Compound, System, Functional, Remark, Result
gaseous BH2(iPr), name: isopropylborane, r2SCAN-D4//ωB97X-D3(BJ), -, adiabatic ionization energy 9.17 eV
gaseous CF2I2, name: difluorodiiodomethane, B2GP-PLYP-D3(BJ)//ωB97X-D3(BJ), not checked against measurements, adiabatic ionization energy (the cation is rearranged) 9.44 eV; vertical electron affinity 0.69 eV; adiabatic electron affinity 1.69 eV; anion vertical detachment energy 2.63 eV
gaseous SI2, name: sulfur diiodide, CCSD(T)//ωB97X-D3(BJ), -, adiabatic ionization energy 8.71 eV
gaseous Ir(CO)(CNMe), name: carbonyl(methyl isocyanide)iridium, CCSD(T)//ωB97X-D3(BJ), not checked against measurements; a ground state's spin is unsure; the ion may have a lower form, adiabatic ionization energy 7.47 eV
gaseous Ni(MeCp)(allyl), name: (allyl)(methylcyclopentadienyl)nickel, B2GP-PLYP-D3(BJ)//ωB97X-D3(BJ), not checked against measurements, adiabatic ionization energy (the cation is rearranged) 7.08 eV; adiabatic electron affinity 0.03 eV
gaseous SCl2, name: sulfur dichloride, CCSD(T)//ωB97X-D3(BJ), -, adiabatic ionization energy 9.49 eV; adiabatic electron affinity 2.00 eV
gaseous ZrCl3I, name: trichloroiodozirconium, B2GP-PLYP-D3(BJ)//ωB97X-D3(BJ), not checked against measurements, adiabatic ionization energy 9.84 eV; adiabatic electron affinity 1.64 eV
gaseous GaFI2, name: fluorodiiodogallium, ωB97M-V//ωB97X-D3(BJ), not checked against measurements, adiabatic ionization energy 9.89 eV; adiabatic electron affinity 2.06 eV